First-principles data

K2CdCl4 (100) surface (C2/m, monoclinic), 22.9 Å film
functional: HSE06
theoretical smallest direct gap: 5.272 eV

ScNi2B2C (100) surface (I4/mmm, tetragonal), 8.4 Å film
functional: PBEsol
work function: 4.5 eV

Ta2CN (P-3m1), neutral C vacancy, 32-atom cell, from the pure elements
functional: SCAN
remark: doubtful: it includes the strain energy of another functional's geometry
formation energy: 1.6 eV

Mg14ZnGa (P-6m2), neutral Zn interstitial, 48-atom cell
functional: r2SCAN
largest shift of a host atom: 1.201 Å